| Crystal | Space group | System | Functional | Remark | Computed energy gap [eV] | lab value |
|---|---|---|---|---|---|---|
| monoclinic HfZr2O | C2/c | - | GGA-PBEsol | - | 0.00 | - |
| RuIn3 | - | (100) film, about 7 Å thick, with Pb for the outermost In | r²SCAN | - | 0.00 | - |
| Cd3Hg2SeTe4 | Cm | - | GGA-PBEsol | - | 0.00 | - |
| Zr2Al3 | P4/m | (110) surface, 4.7 Å film | HSE | - | 0.00 | - |
| tetragonal Sc4Ru3Co | I4/mmm | (100) surface plane, 6.7 Å film | HSE | - | 0.00 | - |
| monoclinic MgHgS2 | Cm | (010) surface plane, 6.2 Å film | PBEsol+D3 | - | 1.82 | - |
| trigonal Y2Pt4InGa | P-3m1 | - | r²SCAN | - | 0.00 | - |
| monoclinic CuZnGaSe3 | Cm | (010) surface plane, 5.9 Å film | MS1 | - | 1.19 | - |
| Hf2Zr3Rh3 | Immm | - | HSEsol | - | 0.00 | - |
| tetragonal Cs2SnCl4Br2 | I4/mmm | (100) surface plane, 3.8 Å film | HSE | - | 3.92 | - |
| tetragonal In2Ga2BAs5 | I-4m2 | (100) surface plane, 5.9 Å film | HSE | - | 0.00 | - |
| orthorhombic Cs2PdS2 | Cmc2_1 | (100) surface plane, 7.4 Å film | HSE | - | 1.63 | - |
| triclinic Al3Ga2NP4 | P1 | - | HSE | - | 2.28 | - |
| tetragonal CdRh4Zn2Ge | P4/mmm | - | HSE | - | 0.00 | - |
| monoclinic CdSe | C2 | - | LDA | - | 0.00 | CdSe (phase not stated): band gap 1.74 eV (bulk material) |
| tetragonal CrCoPt2 | I4/mmm | - | LDA | not the ground state | 0.00 | - |